PET-OMat-S (machine-learned potential) predicts that MnRhCoZn (space group F-43m) (remark: without LO-TO splitting) has a highest Γ-point phonon frequency of 236 cm⁻¹.
GGA-PBEsol predicts that MgY3Ir2 (space group P4/mmm) (remark: without LO-TO splitting) has a highest Γ-point phonon frequency of 238 cm⁻¹.
GGA-PBEsol gives In2Ga3P4As (space group Imm2) (remark: without LO-TO splitting) a highest Γ-point phonon frequency of 357 cm⁻¹.
PET-OMat-S+D3(BJ) (machine-learned potential) gives Sc2BiSbTe6 (space group Pm) (remark: without LO-TO splitting) a highest Γ-point phonon frequency of 235 cm⁻¹.